{"formula": "interstitial B near the interface of SiO2 on Si3N4", "case": "1.1 Å into the amorphous Si3N4 from interface 2, bonded to 1 N + 2 O at charge +3, bonded to 1 N + 1 O + 1 Si at charge -1", "xc": "TASK", "remark": "one site in one model; shallow levels aren't counted; includes a wider rearrangement of the stack; its rebonding leaves an atom further out short of a bond", "stable charge state at the a-Si₃N₄ VBM [e]": 3, "q at EF = E_CBM of amorphous Si₃N₄ [e]": -1}